Task: estimate the PET-OMat-S (machine-learned potential) result for Al4Co6NiCu in I4/mmm, no. 139 (remark: doubtful: the cell and its end members may not have kept one structure).
Answer: excess enthalpy over a mechanical mixture of P4/mmm CuCo3Al2 and P4/mmm NiCo3Al2 3.382 meV atom⁻¹